Computed values

amorphous Ga₂O₃, Ga atom (bonded to 5 O at 1.87 to 2.02 Å), no defects, quench #5 by r2SCAN with semicore states (remark: such values missed their lab check; a learned potential made the glass) -> ⁷¹Ga QCC (C_Q) 12.3 MHz
Zn_2 on bare Ge(100)-p(2×2) featuring buckled surface dimers, no passivation, lowest-energy isomer identified, without surface reaction by r2SCAN+rVV10 (remark: this method missed its lab check; may include a change of the surface itself) -> binding energy per atom relative to isolated adatoms (positive = bound) 0.12 eV, binding energy of one atom to the rest of the adsorbed cluster, relative to an isolated adatom (positive if bound) 0.25 eV, formation energy per atom relative to the bulk metal 0.31 eV, cohesive energy per atom of the adsorbed cluster, including its bonding to the surface, vs. free atoms (positive = bound) 1.38 eV
the reaction SiCl2OCH3* → SiClOCH3* + Cl* on Si-terminated HfSi(210) (axes b < c < a) by RPBE//rev-vdW-DF2 -> transition-state energy relative to the adsorbed reactant 0.04 eV
a-In–Ga–Zn–O with cation ratio In:Ga:Zn = 5:1:6, Zn atom (bonded to 4 O; to 5 O without the defect; 3.89 Å from the defect) at interstitial H (charge -1; as a hydroxyl; nearest metals In at 2.6 Å, In at 2.6 Å, In at 2.6 Å, Ga at 2.7 Å and Zn at 2.9 Å) by HSE06 on r2SCAN geometries (remark: such values missed their lab check; a learned potential made the glass; it may ionize in a larger cell; metals trap two of the electrons, and in HSE06 such forms are almost never as stable as charge +1; includes a lasting rearrangement of the glass; the sign means little, as η is near 1) -> zinc-67 quadrupolar coupling C_Q -16.2 MHz
cubic TiN (titanium(III) nitride) (space group Fm3̄m), (335) facet, unreconstructed, vicinal to Ti-terminated (111), lowest-energy step-edge termination (PBEsol, midway chemical potentials), least-coordinated atom N with 3 neighbours, 1.3 excess N atoms per period relative to bulk and terraces by r2SCAN+rVV10 on rescaled PBEsol geometries (remark: not checked against measurements; run without spin, though a magnetic state lies lower) -> work function φ 4.38 eV; vs expt.: TiN (Fm-3m): work function 3.75 eV
clean monoclinic HfO₂(001) slab, surface Hf atom (bonded to 4 O, and to C of the adsorbate; 0.9 Å below the adsorbate-free surface's top heavy atom) beside intact adsorbed SiMe3(NHSiMe3), at a coverage of 0.95/nm² by r2SCAN ΔSCF on r2SCAN+rVV10 geometries (remark: its lab check passed, but had no case like this; the surface is metastable, as it has a lower form; at best metastable, as a reacted form is lower; a bond of the surface opens; less sure for a transition metal in a compound) -> EB(Hf 4f7/2) − EB(substrate Hf 4f7/2) 0.24 eV, Hf 4f7/2 core-level shift excluding final-state screening, relative to the same line of the substrate 0.09 eV, Hf 4f7/2 final-state shift vs. the substrate line 0.15 eV
monoclinic (P21/c) HfO2 with Se on 1.56% of the anion sites, stress-free, Hf32O63Se cell by HSE06 on r2SCAN+rVV10 geometries (remark: not checked against measurements) -> highest occupied state relative to that of the ferroelectric Pca2_1 phase (anion alignment) 0.01 eV, lowest unoccupied level relative to that of the polar Pca21 phase, aligned at the anions -0.23 eV
wurtzite-structure Zn₀.₆₇Mg₀.₃₃O with 4.17% of its cation sites occupied by Be, cell and ions relaxed to zero stress, single Zn₃₀Mg₁₆Be₂O₄₈ SQS cell by LDA (remark: the same calculation in r2SCAN+rVV10 missed its lab check) -> high-frequency dielectric constant perpendicular to the c axis 3.93, out-of-plane optical dielectric constant (parallel to c) 4.01